## rutile TiO2 in P42/mnm, Os on Ti's site, net spin 0 μB at charge +4 and 1 μB at charge +3
DFT (r2SCAN) results
remark: an unsure charge correction; depends on the cell's size; such values missed their lab check
PL band width W(0 K) for electron capture by the +4 state: 0.51 eV

## transition state no. 3 for the aqueous cleavage of the Y-O bond in the YF₂(H₂O)-OY(OH)₂(H₂O) cluster model of Y₂O₃ by H₂O₂ (O-O bond not cleaved), 3 further explicit waters, etchant at 1 mol/L, a path on which the metal first binds the new group; at this point: H transfer
ωB97M-V/SMD//B3LYP-D4 results
Y(central)–O(leaving) Wiberg index: 0.39
IAO-derived charge of the yttrium center: 1.39 e
leaving O atom charge (IAO): -0.87 e

## α-cristobalite SiO2(101) with 4.9 single silanols per nm², band of the umbrella of CH3 bonded to O (3 modes per cell) at the reacting site before the step O-Hf(OMe)3* + H2S → O-Hf(OMe)2(SH)* + MeOH (earlier: Hf(OMe)4 monomer binds at O-H and loses OMe as MeOH), 1.6 nm² cell
DFT (PBEsol) results
remark: not checked against measurements
surface-normal component of the infrared intensity per cell: 0.3 km/mol

## initially bare TiN(100), then modified (N replaced by 3 F: 5.6 per nm²), recoil ejection of F from the surface, kick along the outward normal to the F atom, which has 3 F-Ti bonds to the surface and lies 2.81 Å below the highest atom, 0.71 nm² cell at 0 K, one trajectory after a recoil of 10.77 eV
r2SCAN molecular dynamics results
potential energy change at 5.21 fs: 0.67 eV
potential energy change at 10.69 fs: 2.04 eV
potential energy change at 15.65 fs: 3.55 eV
potential energy change at 22.46 fs: 5.11 eV
potential energy change at 30.44 fs: 5.82 eV
potential energy change at 37.9 fs: 6.15 eV

## interstitial oxygen in amorphous indium gallium zinc oxide (In:Ga:Zn = 5:1:3), site-averaged value
HSE06 (relaxed in HSE06) + transition-state theory with r2SCAN prefactors results
remark: a learned potential made the glass; not checked against measurements; it may sooner change its charge at most sites; a lower hop is often missed
log10 of the excess oxide-ion jump frequency per second via the lowest-barrier path, q = -2, at 100 °C: 0.6
log10 of the excess oxide-ion jump frequency per second via the lowest-barrier path, q = -2, at 250 °C: 4.3
log10 of the excess oxide-ion jump frequency per second via the lowest-barrier path, q = -2, at 400 °C: 6.4

## atomic Cl adsorbate on the Si termination of Mo₃Si(110) after preadsorption of N to an areal density of 11.8 atoms/nm², surface cell area 1.35 nm²
rev-vdW-DF2 results
remark: this method missed its lab check on clean surfaces; the surface itself rearranges; the layer rearranges into a higher form than its reference, and a lower one may exist; the layer has a lower arrangement that the search missed; may include a further rebuilding of the surface
surface binding energy of the adsorbate, E_b (negative if bound): -4.46 eV
shift in adsorption energy vs. the clean surface (positive if weaker): -1.11 eV

## a free-standing (112) film of 8 cation layers cut from tetragonal (P42/nmc) HfO2, indexed on a 3.6 × 3.6 × 5.2 Å cell, with 3 × (O replaced by 2 F) on each face per 36 Å² cell
r2SCAN+rVV10 results
remark: not checked against measurements; it may have no barrier to the lower form; only metastable; the k-mesh can miss a band edge
E_vac − E_CBM(bulk) at the surface with the higher vacuum level: 4.93 eV
E_ea relative to the bulk conduction-band edge (face with the lower vacuum energy): 4.88 eV

## clean gold (111) surface, ordered monolayer of the amine C12H27N (R-NH2 → RNH2*, R = dodecyl), molecular coverage 4.58 nm⁻², 1 per periodic cell
BEEF-vdW on rev-vdW-DF2 geometries results
remark: this kind of calculation missed its lab check; such changes were mostly too negative; without the herringbone reconstruction
ΔΦ: -2.67 eV